formula	space group	theory	remark	result
P63/mmc YSF(0001) on P63/mmc InSe(0001)	-	r2SCAN+rVV10 with HSE06 band edges	-	VBO (YSF relative to InSe) -0.937 eV; CBO (YSF relative to InSe) 1.47 eV
NdHg(100) deposited on ThOTe(001)	-	r2SCAN+rVV10	-	smallest cross-interface atomic separation 3.14 Å; interface dipole Δ -1.29 eV
YAl2Si2	P-3m1	DFT-r2SCAN	-	crystal density 3.30 g/cc; E_hull (compound itself excluded from the hull) -12 meV per atom; cohesive energy 4.54 eV/atom; N(EF) 0.31 per eV per atom
ZnAl₂Se₄(100) deposited on SiO₂(001) (I4̄2d)	-	r2SCAN+rVV10	-	smallest cross-interface atomic separation 1.68 Å
TiO₂(110) (P4₂/mnm)/tetragonal GeO₂(110) heterointerface, lattice match 2	-	r2SCAN+rVV10 with HSE06 band edges	-	VBO (TiO₂ relative to GeO₂) 0.0827 eV; CBO (TiO₂ relative to GeO₂) -0.292 eV
CaHCl(001)/BiOI(001) heterointerface, lattice match 2	-	r2SCAN+rVV10 with HSE06 band edges	-	VBO (CaHCl relative to BiOI) -0.191 eV; CBO (CaHCl relative to BiOI) 2.72 eV
Ir(111) on a hexagonal MoTe₂(0001) substrate	-	r2SCAN+rVV10 with HSE06 band edges	this method failed a lab check: a barrier's change between two metals on one substrate	barrier height ΦBn 0.444 eV; barrier height ΦBp 0.765 eV
Sr₂NBr(101̄4) deposited on trigonal SiO₂(101̄0)	-	r2SCAN+rVV10	-	smallest cross-interface atomic separation 1.57 Å